{"formula": "Na2MgSe2", "sg": "P-4m2", "xc": "PBEsol+D3(BJ)", "cell volume per atom [Å3/atom]": 26.6}